[r2SCAN+rVV10] a free-standing (100) film of 3 cation layers cut from polar orthorhombic (Pca21) ZrO2, polar axis c, bare (remark: not checked against measurements; the film left that phase as it relaxed, and what it became depends on the search): spacing between cation layers 1 and 2 (counted from the surface, mean of both faces) = 2.659 Å
[r2SCAN+rVV10] polar o-phase (Pca21) Hf0.5Zr0.5O2 (101) film with 8 layers of metal ions and vacuum on both sides, polar axis: c, ordering: alternate Hf and Zr planes, adsorbate loading per face: 2 H2O per 37 Å² (remark: not checked against measurements; it may have no barrier to the lower form; only metastable): spacing between cation layers 1 and 2 (counted from the polarization's positive face) = 1.548 Å, spacing between cation layers 2 and 3 (counted from the polarization's positive face) = 1.910 Å, spacing between cation layers 3 and 4 (counted from the polarization's positive face) = 1.802 Å, spacing between cation layers 4 and 5 (counted from the polarization's positive face) = 1.848 Å, spacing between cation layers 5 and 6 (counted from the polarization's positive face) = 1.834 Å, spacing between cation layers 6 and 7 (counted from the polarization's positive face) = 1.846 Å
[r2SCAN+rVV10] t-HfO2 (101) slab in vacuum (P42/nmc, 5 cation layers), indices w.r.t. 3.6×3.6×5.2 Å cell, O swapped for 2 F on both sides, 1× per side per 45 Å² (remark: not checked against measurements; it may have no barrier to the lower form; only metastable): spacing between cation layers 1 and 2 (counted from the surface, mean of both faces) = 2.929 Å, spacing between cation layers 2 and 3 (counted from the surface, mean of both faces) = 2.938 Å
[r2SCAN+rVV10] free-standing α-Ga2O3(01-12) thin film (corundum, R-3c, 14 cation layers), Miller indices referred to a 5.0 × 5.0 × 13.4 Å cell, clean surface (remark: not checked against measurements): spacing between cation layers 1 and 2 (counted from the surface, mean of both faces) = 1.378 Å, spacing between cation layers 2 and 3 (counted from the surface, mean of both faces) = 2.168 Å, spacing between cation layers 3 and 4 (counted from the surface, mean of both faces) = 1.514 Å, spacing between cation layers 4 and 5 (counted from the surface, mean of both faces) = 2.104 Å, spacing between cation layers 5 and 6 (counted from the surface, mean of both faces) = 1.531 Å, spacing between cation layers 6 and 7 (counted from the surface, mean of both faces) = 2.103 Å